r2SCAN+rVV10 gives a surface Ni atom (bonded to 4 Si, and to C and Zn of the adsorbate; 0.2 Å above the adsorbate-free surface's top heavy atom) beside reacted ZnMe2 (split into CH3Zn (on Ni and Si) and CH3 (on Si)) on clean (010) face of orthorhombic NiSi (Pnma, shortest axis b) (surface concentration Γ = 0.89 nm⁻²) (remark: the thin slab distorts; the surface is metastable, as it has a lower form; other products may be lower) a shortest Ni-Si bond distance of 2.25 Å, a largest bond length d(Ni–Si) of 2.38 Å, an interatomic distance of the Ni-C bond (substrate to adsorbate) of 2.27 Å and an interatomic distance of the Ni-Zn bond (substrate to adsorbate) of 2.45 Å.